DFT results

compound, symmetry, theory, remark, direct absorption edge (α = 1 μm⁻¹) [eV], calculated optical absorption onset relative to Eg [eV], direct absorption edge (α = 10 μm⁻¹) [eV], coefficient of direct absorption for 589 nm light [per μm], photovoltaic efficiency limit of a 0.5 μm film from direct optical transitions [%]
Sr3(BO3)2 (strontium orthoborate), C2/m, r²SCAN shifted to the HSE06 gap, -, 6.43, 1.29, 7.21, 0.00, 0.0
Al5O6(BO3), Cmc21, r²SCAN shifted to the HSE06 gap, -, 7.25, 0.46, 8.31, 0.00, 0.0
CoB2O4, C2/c, r²SCAN+U shifted to the HSE06 gap, -, 4.28, 0.03, 5.79, 0.00, 0.0
C4H5N3O5, Cmc21, r²SCAN+rVV10 shifted to the HSE06 gap, -, 4.20, 0.49, 4.29, 0.00, 0.0
Y3Fe4GaO12, I-42d, r²SCAN+U shifted to the HSE06 gap, -, 4.06, 0.41, 4.22, 0.00, 0.0
Rb2KCl3, Immm, r²SCAN+rVV10 shifted to the HSE06 gap, -, 6.42, 0.02, 7.18, 0.00, 0.0
CsK2AuO2, Pnma, r²SCAN shifted to the HSE06 gap, -, 3.53, 0.10, 3.72, 0.00, 1.2
Rb2HfGe3O9, P63/m, r²SCAN shifted to the HSE06 gap, -, 5.95, 0.42, 6.65, 0.00, 0.0
C12H12CoN4O4, C2/c, r²SCAN+rVV10 shifted to the HSE06 gap, -, 3.73, 0.05, 4.04, 0.00, 0.3
α-strontium metatantalate, -, r²SCAN shifted to the HSE06 gap, -, 5.13, 0.27, 5.27, 0.00, 0.0
KPbBiBr6, P-31c, r²SCAN shifted to the HSE06 gap + SOC, -, 3.00, 0.11, 3.23, 0.00, 4.7
BaMg3(CO3)4, R32, r²SCAN shifted to the HSE06 gap, -, 7.07, 0.26, 8.18, 0.00, 0.0
KSn3Cl7, C2/m, r²SCAN+rVV10 shifted to the HSE06 gap, -, 3.49, 0.36, 3.60, 0.00, 1.2
KSeO2F, P21/m, r²SCAN shifted to the HSE06 gap, -, 4.90, 0.02, 5.04, 0.00, 0.0
SmBiW2O9, Pnma, r²SCAN shifted to the HSE06 gap, 4f levels left out, 4.52, 0.12, 5.02, 0.00, 0.0
Ba2B5O9(OH), P21/c, r²SCAN shifted to the HSE06 gap, -, 7.01, 0.42, 7.95, 0.00, 0.0
KBaPS4, Pnma, r²SCAN+rVV10 shifted to the HSE06 gap, -, 3.98, 0.68, 4.71, 0.00, 0.4
Gd3Fe4CmO12, Pm, r²SCAN+U shifted to the HSE06 gap, -, 3.71, 0.06, 3.92, 0.00, 0.6
Rb2BeO2, C2/m, r²SCAN shifted to the HSE06 gap, -, 4.04, 0.41, 5.48, 0.00, 0.0
CsAtCl2, R-3m, r²SCAN shifted to the HSE06 gap + SOC, -, 3.00, 0.31, 5.33, 0.00, 4.0
aluminum orthophosphate-11, Ima2, r²SCAN shifted to the HSE06 gap, -, 8.96, 1.54, 9.55, 0.00, 0.0
Cr(NH3)F3, Aem2, r²SCAN+U+rVV10 shifted to the HSE06 gap, -, 5.67, 0.52, 6.89, 0.00, 0.0
AcIClF, R3m, r²SCAN+rVV10 shifted to the HSE06 gap, -, 4.71, 0.04, 5.67, 0.00, 0.0
FrKS, P4/nmm, r²SCAN+rVV10 shifted to the HSE06 gap, -, 3.26, 0.31, 3.89, 0.00, 2.2
RbFeBr4, P21/m, r²SCAN+U+rVV10 shifted to the HSE06 gap, -, 3.19, 0.10, 3.26, 0.00, 2.8
PdO2 (palladium dioxide), R-3m, r²SCAN+rVV10 shifted to the HSE06 gap, -, 3.14, 0.41, 3.29, 0.00, 2.7
Fr3IrF6, C2/m, r²SCAN shifted to the HSE06 gap + SOC, -, 5.68, 2.08, 8.00, 0.00, 0.0
CaAlNpO6, P-31c, r²SCAN shifted to the HSE06 gap, -, 3.01, 0.15, 3.91, 0.00, 4.0
ScIBr2, C2/m, r²SCAN+rVV10 shifted to the HSE06 gap, -, 3.78, 0.27, 3.83, 0.00, 0.3
Pb(N3)Br, Pnma, r²SCAN shifted to the HSE06 gap, -, 3.85, 0.34, 3.97, 0.00, 0.1
PbFCl-type CaHCl, P4/nmm, r²SCAN shifted to the HSE06 gap, -, 5.01, 0.03, 5.94, 0.00, 0.0
ordered Cs1.5K0.5HgCl4, P-3m1, r²SCAN+rVV10 shifted to the HSE06 gap, -, 4.48, 0.01, 4.93, 0.00, 0.0